We ran r2SCAN ΔSCF on an O atom (of a hydroxyl; neighbours Ga at 2.05 Å (which has 4 O), In at 2.30 Å (6 O), In at 2.39 Å (5 O); H at 0.987 Å; 0.99 Å from the defect) at an O vacancy holding two H (charge +2; as one H on metal and a hydroxyl; the missing O was bonded to 2 In, 1 Ga and 1 Zn; nearest metals Ga at 1.7 Å, Zn at 2.0 Å, In at 2.6 Å, In at 2.9 Å and Ga at 3.1 Å) in InGaZnO₄ in a low-density amorphous state at 5.53 g/cm³ (remark: a learned potential made the glass; without the cell's charged background, about 0.2 eV higher per unit of positive charge) and found that its core-level O 1s binding-energy shift (relative to its element's mean in the defect-free film) is 1.72 eV.